| Formula | Symmetry | Case | Theory | Remark | Result |
|---|---|---|---|---|---|
| F-covered ZrN(100) at a coverage of 7.2 F atoms/nm², starting from the clean surface | - | 0.84 nm² cell | r2SCAN+rVV10 | - | φ 6.22 eV; work function change upon surface modification 3.94 eV |
| hexagonal Re | P63/mmc | suspended (10-11)-oriented film, 1.9 nm in thickness,, 18 atomic layers, both faces Re-terminated and cut 0.35 Å above the next layer | DFT (r2SCAN) | this method missed its lab check on elements' work functions | electron work function 4.99 eV |
| initially clean Rh(111) after adsorption of 1.3 I atoms per nm² | - | 0.75 nm² cell | rev-vdW-DF2//r2SCAN+rVV10 | its electronic state is in doubt; r2SCAN+rVV10 missed its lab check on level shifts; r2SCAN+rVV10's magnetism here may be an artefact | φ 4.96 eV; work function change upon surface modification -0.48 eV |
| cubic TaN(100) + 20.8 H/nm² (adsorbed on the bare surface) | - | 0.77 nm² cell | RPBE//r2SCAN+rVV10 | a rebuilt layer, which a real surface needn't reach; r2SCAN+rVV10's magnetism here may be an artefact; the slab may be too thin; the starting surface has a lower form | φ 4.18 eV; work function change upon surface modification 1.24 eV |